Compound & Space group & Case & Method & Result \\
\hline
orthorhombic La$_2$MnCoSi$_6$ & Amm2 & - & r²SCAN+SOC & D(E) averaged from about 0.2 eV below to about 0.2 eV above E$_F$ 0.406 states/eV per atom \\
cubic PtAlPb & F$\bar{4}$3m & - & HSE & D(E) averaged from about 0.2 eV below to about 0.2 eV above E$_F$ 0.272 states/eV per atom; average Fermi velocity 11.78 10⁵ m/s; G$_{Hill}$ 24.57 GPa; Young's modulus (Voigt–Reuss–Hill average) 68.47 GPa; C11 147.7 GPa; C12 86.70 GPa \\
orthorhombic Mg$_3$RhGa$_2$ & Immm & -1% uniaxial strain along [100] & r²SCAN+SOC & D(E) averaged from about 0.2 eV below to about 0.2 eV above E$_F$ 0.437 states/eV per atom; E(ε) − E(0) 0.088 meV/atom; axial stress under uniaxial loading (tensile positive) -0.137 GPa \\
cubic manganese silicide (MnSi) & Pm$\bar{3}$m & - & GGA-PBEsol & D(E) averaged from about 0.2 eV below to about 0.2 eV above E$_F$ 0.945 states/eV per atom; average Fermi velocity 4.108 10⁵ m/s; G$_{Hill}$ 121.0 GPa; Young's modulus (Voigt–Reuss–Hill average) 312.3 GPa; C11 377.2 GPa; C12 183.4 GPa \\
trigonal Sc$_3$C$_2$ & P$\bar{3}$m1 & at 10 GPa & r²SCAN+rVV10 & D(E) averaged from about 0.2 eV below to about 0.2 eV above E$_F$ 0.267 states/eV per atom \\
tetragonal LaLu$_2$In & P4/mmm & - & HSE12s & D(E) averaged from about 0.2 eV below to about 0.2 eV above E$_F$ 0.800 states/eV per atom; average Fermi velocity 3.256 10⁵ m/s \\
LaLuSbTe & R3m & - & HSE & D(E) averaged from about 0.2 eV below to about 0.2 eV above E$_F$ 0.351 states/eV per atom; average Fermi velocity 7.281 10⁵ m/s \\
orthorhombic Hf$_3$NbC$_2$N$_2$ & Cmmm & - & HISS+SOC & D(E) averaged from about 0.2 eV below to about 0.2 eV above E$_F$ 0.234 states/eV per atom \\
rhombohedral ordered Sn$_{0.4}$Ge$_{0.2}$Si$_{0.4}$ & R$\bar{3}$m & +1.6% biaxial strain in the (0001) plane & mBEEF & D(E) averaged from about 0.2 eV below to about 0.2 eV above E$_F$ 0.063 states/eV per atom \\
tetragonal Ta$_2$CrIr & P4/mmm & at 16 GPa & LDA & D(E) averaged from about 0.2 eV below to about 0.2 eV above E$_F$ 0.577 states/eV per atom; average Fermi velocity 4.234 10⁵ m/s \\
rhombohedral VSn$_2$S$_3$Se$_3$ & R3 & -1.2% biaxial strain in the (0001) plane & r²SCAN+D3(BJ) & D(E) averaged from about 0.2 eV below to about 0.2 eV above E$_F$ 0.281 states/eV per atom; E(ε) − E(0) 3.155 meV/atom; mean biaxial stress (tension positive) -1.859 GPa \\
trigonal NbReS$_3$Se & P3m1 & - & LDA & D(E) averaged from about 0.2 eV below to about 0.2 eV above E$_F$ 0.723 states/eV per atom \\
monoclinic In$_4$N$_2$PAs & Pm & +4.5% shear strain between [010] and [001] & MS-PBEl & D(E) averaged from about 0.2 eV below to about 0.2 eV above E$_F$ 0.129 states/eV per atom \\
C15 HfNi$_2$ & Fd$\bar{3}$m & - & GGA-PBEsol & D(E) averaged from about 0.2 eV below to about 0.2 eV above E$_F$ 0.646 states/eV per atom; direction-averaged ω$_p$ 3.192 eV \\
tetragonal TaW$_2$Mo$_3$ & P4/mmm & - & LDA+SOC & D(E) averaged from about 0.2 eV below to about 0.2 eV above E$_F$ 0.499 states/eV per atom \\
rhombohedral SrNiSi$_2$ & R$\bar{3}$m & - & HISS & D(E) averaged from about 0.2 eV below to about 0.2 eV above E$_F$ 0.236 states/eV per atom; average Fermi velocity 7.721 10⁵ m/s \\